HfO₂ in the tetragonal P42/nmc phase with 3.12% gadolinium and 3.12% niobium substitution on the cation sublattice, no applied stress, one SQS realization with cell contents Hf₃₀GdNbO₆₄ by r2SCAN (remark: not checked against measurements) => smallest pseudocubic lattice constant 5.068 Å, intermediate pseudocubic lattice constant 5.074 Å, long-axis lattice parameter of the pseudocubic cell 5.217 Å
disordered RuO2 layer on Ru(0001), with 3.8 OH per nm² (a model of ruthenium's native oxide), reaction O-H* + HfCl4 → O-HfCl3* + HCl at a full inhibitor layer of acetylacetone (enol) (bound by Hacac + OH* → C5H7O2* + H2O; 2.5 per nm²), less one molecule per cell,, 1.57 nm² cell by rev-vdW-DF2//r2SCAN+rVV10 (remark: not checked against measurements; an unconfirmed saddle; its electronic state is in doubt; one patch of a glass that a learned potential made) => transition-state energy relative to the separated reactants -1.53 eV, activation energy from the adsorbed state 0.14 eV, increase in TS energy caused by the inhibitor, relative to the uninhibited surface, each at its best site -0.87 eV
substitutional Ni on Ru sites at the Σ3 (111)[11̄0] STGB in CsCl-structured RuAl, 6.49 solute atoms/nm² by r2SCAN (remark: the solute's site lies off the boundary plane) => d_min(Ni-Ru) 2.30 Å, d_min(Ni-Al) 2.43 Å, net atomic charge of the Ni solute from Bader analysis -1.22 e, GB expansion along the plane normal, referenced to the clean GB -0.18 Å
Ge vacancy near the SiO₂/Si₀.₇₅Ge₀.₂₅(001) interface (Si₀.₇₅Ge₀.₂₅ strained to Si), 2.1 Å into the Si0.75Ge0.25 from interface 1, at a site bonded to 1 Ge + 3 Si, Fermi level at the VBM of Si0.75Ge0.25, against Ge by HISS (remark: one site in one model; not checked against measurements) => E_form(q = +1) 2.27 eV, E_form(q = -2) 4.41 eV
carbon adatom layer on the NiAl(110) surface exposing both aluminum and nickel, supercell area of 0.94 nm² by rev-vdW-DF2 (remark: not checked against measurements; the surface itself rearranges) => mean energy of formation per adsorbate from CH₄(g) and H₂(g) at 6.4 per nm² 2.69 eV, mean energy of formation per adsorbate from CH₄(g) and H₂(g) at 8.5 per nm² 2.78 eV
a-InZnO (In:Zn = 1:5), Zn atom (with a share of the trapped electrons; neighbours O at 1.94, 1.98 and 2.06 Å; nearest metal In at 2.85 Å; 4.37 Å from the defect) at interstitial H (charge -1; as a hydroxyl; nearest metals Zn at 2.3 Å, Zn at 2.4 Å, Zn at 2.4 Å, Zn at 2.5 Å and In at 2.8 Å) by LAK on r2SCAN geometries (remark: such values missed their lab check; a learned potential made the glass; it may ionize in a larger cell; metals trap two of the electrons, and in HSE06 such forms are almost never as stable as charge +1) => nuclear quadrupole coupling constant C_Q of ⁶⁷Zn -18.7 MHz, EFG asymmetry parameter η 0.67
O at an interstitial site in amorphous In-Ga-Zn oxide (In:Ga:Zn = 1:4:1 at. ratio), at a site where it rests at charge 0 as a peroxide ion, with O bonded to Ga at 1.85 Å, and O bonded to Ga at 1.87 Å, Ga at 2.26 Å by HSE06 (remark: a learned potential made the glass; not checked against measurements, and a related check on crystals missed; a single hole may be bound too weakly; one site in one model; includes a lasting rearrangement of the glass; a lower form of another sort isn't counted) => effective correlation energy U -1.13 eV
amorphous HfO₂ with 6.7×10¹⁴ F atoms/cm², reaction Hf(Me2amd)3* + F* → Hf vacancy + HfF(Me2amd)3(g) (Me2amd = N,N'-dimethylacetamidinate) at a top Hf atom (originally bonded to 5 F and 1 O), 1.19 nm² supercell by ωB97M-V//r2SCAN+rVV10 (remark: not checked against measurements; a state may be metastable; crowded by its periodic images; one patch of a glass that a learned potential made; the surface is metastable, as it has a lower form) => etch product desorption energy 5.38 eV
single Co adatom on a single pseudomorphic layer of Mo on Ta(110) by transition-state theory on PBEsol with r2SCAN+rVV10's prefactor (remark: not checked against measurements; the added element's arrangement is assumed; the prefactor is assumed, and may be tenfold off) => exchange rate per path with a surface atom at 25 °C 14 s⁻¹, exchange rate per path with a surface atom at 100 °C 2300 s⁻¹, exchange rate per path with a surface atom at 250 °C 790000 s⁻¹, exchange rate per path with a surface atom at 400 °C 2e+07 s⁻¹
gaseous Ge(SiH3)4, name: tetrakis(silyl)germane by binary-encounter-Bethe (BEB) theory on Hartree-Fock orbitals with an ωB97M-V threshold (remark: not checked against measurements) => Maxwellian-averaged ionization rate coefficient at an electron temperature of 2 eV 8.5e-16 m³/s, Maxwellian-averaged ionization rate coefficient at an electron temperature of 3 eV 6.3e-15 m³/s, Maxwellian-averaged ionization rate coefficient at an electron temperature of 5 eV 3.8e-14 m³/s, Maxwellian-averaged ionization rate coefficient at an electron temperature of 10 eV 1.8e-13 m³/s
gas-phase reaction Hf(NMe2)2(OiPr)2 → Hf(NMe2)2(OiPr) + OiPr by ωB97M(2)//PBE0-D3(BJ) (remark: not checked against measurements) => bond dissociation enthalpy at 298 K 511.5 kJ mol⁻¹
platinum (111) substrate carrying an adsorbed layer of atomic fluorine, supercell area of 1.29 nm² by RPBE//rev-vdW-DF2 (remark: at best metastable in rev-vdW-DF2; may be far too high, as forms that rebuild the surface were set aside) => mean reaction energy per adsorbate for forming the adlayer from F₂(g), at 19.4 nm⁻² -0.67 eV
bare (111) face of copper, reaction Ru(tmm)(CO)3 → Ru(tmm)(CO)2* + CO* (Ru(tmm)(CO)3 = tricarbonyl(trimethylenemethane)ruthenium) at a full inhibitor layer of methanesulfonic acid (bound by MeSO3H → CH3SO3* + ½ H2; 5.4 per nm²), surface cell area 1.48 nm² by r2SCAN+rVV10 (remark: not checked against measurements; a higher saddle may lie on the way; a surface atom is drawn up, over an unknown barrier; an unconfirmed saddle; the inhibitors move aside, over an unknown barrier; the reference layer relaxed to a lower form) => transition-state energy relative to the separated reactants 1.65 eV, activation energy from the adsorbed state 2.15 eV, increase in TS energy caused by the inhibitor, relative to the uninhibited surface, each at its best site 2.40 eV
isolated system of one neutral vanadium atom and one neutral xenon atom, zero of energy at infinitely separated atoms, lowest electronic state obtained by scalar-relativistic r2SCAN (remark: not checked against measurements) => interaction energy at a separation of 0.7 Å 648.1 eV, interaction energy at a separation of 0.8 Å 411.0 eV, interaction energy at a separation of 0.9 Å 272.2 eV
the reaction TiCpN* → TiN* + (Cp)* on N/Ti-terminated TiN(100) by RPBE//rev-vdW-DF2 => activation barrier relative to the adsorbed reactant 2.00 eV
bare (110) face of tungsten, reaction Mo(NMe2)4 → C8H23MoN4* + H* (by C-H scission; Mo(NMe2)4 = tetrakis(dimethylamido)molybdenum) at a full inhibitor layer of acetylacetone (enol) (bound by Hacac → C5H7O2* + ½ H2; 2.7 per nm²), 1.48 nm² supercell, gas pressure 10 Pa by transition-state theory on r2SCAN+rVV10 (remark: not checked against measurements; a product has no bond to the surface, and might desorb; with estimated vibrations) => log10 k_r (reverse reaction, k_r in s⁻¹) at 250 °C 0.1
I atom transfer from adsorbed SiFI₃ to the Si-terminated C54-TiSi₂(111) surface, leaving SiFI₂* by optB88-vdW//rev-vdW-DF2 (remark: not checked against measurements) => ΔE_rxn (species adsorbed separately) -1.11 eV
Si₂H₆(ads) → SiH₃SiH₂(ads) + H(ads) on the Mo(111) surface by harmonic transition-state theory on rev-vdW-DF2 (remark: this method missed its lab check on barriers; it probably has a faster way to split) => log10 k_fwd (s⁻¹) at 200 °C 12.7, log10 k_fwd (s⁻¹) at 300 °C 12.8, log10 k_fwd (s⁻¹) at 400 °C 12.8, log10 of the reverse reaction rate per site in s⁻¹ at unit coverages and 300 °C -1.2, log10 of the reaction probability per incident gas molecule at 300 °C 0.0
PtAl (space group P213), free-standing 0.84 nm thick (111) film, 12 atomic layers, unlike faces with the top one Pt-terminated and cut 0.87 Å above the next Al layer by r2SCAN (remark: not checked against measurements) => energy ΔE above the bulk crystalline phase (T = 0 K) 0.432 eV/atom, (E − E_bulk)/A at 0 K (A the nominal surface area) 2.02 J/m^2
AuAl₂ (space group Fm3̄m), carbon atom occupying an aluminum lattice site by PBEsol (remark: not checked against measurements) => relative formation energy of C (most stable site = 0) under extreme Au-rich conditions, at which a native defect forms at no energy cost 1.60 eV, relative formation energy of C (most stable site = 0) under extreme Al-rich conditions, at which a native defect forms at no energy cost 3.73 eV, relative formation energy of C (most stable site = 0) at chemical potentials midway between the two limits 2.42 eV
near-interface O vacancy with 2 N substituting for 2 adjacent O in model 2 of a-SiO₂ on a-InGaZnO₄, at a depth of 0.4 Å in amorphous SiO₂ from interface 1 by HISS (remark: one site in one model; a nearby site is lower; a lower state of another sort isn't counted; includes a wider rearrangement of the stack; the same calculation in HSE06 missed its lab check) => (+1/0) charge transition level above the VBM of amorphous InGaZnO₄ 1.65 eV
HfSiO₄ (space group I4₁/amd), antimony atom occupying a hafnium lattice site, charge +1, atom: Hf with 8 O at 2.10 to 2.31 Å, 3.6 Å from the defect by r2SCAN ΔSCF (remark: such values missed their lab check, which had only other elements; the frozen core may make Hf's shifts 10 to 20% too large) => Hf 4f core-electron binding energy shift (ΔCEBE) relative to the pristine lattice 0.28 eV, initial-state component of the hafnium 4f XPS chemical shift, referenced to the defect-free host 0.28 eV, screening contribution to the Hf 4f binding-energy shift with respect to the pristine crystal 0.00 eV
O₂ as a molecular interstitial in a low-density model of amorphous InGaZnO₄ at 5.24 g/cm³, charge -1, as a superoxide ion, with O bonded to Zn at 2.18 Å, Zn at 2.42 Å, and O bonded to Zn at 2.09 Å by r2SCAN (remark: a learned potential made the glass) => O–O bond length 1.341 Å, harmonic frequency of the defect's highest localized mode with the host clamped 1120 1/cm, mean Bader charge on those oxygen atoms -0.41 e
CCHCH₂CCCH₂CH₂CHO(ads) → CCHCH₂CCCH₂CH₂CO(ads) + H(ads) on the Ir(211) surface by RPBE//rev-vdW-DF2 => activation barrier relative to the adsorbed reactant 0.47 eV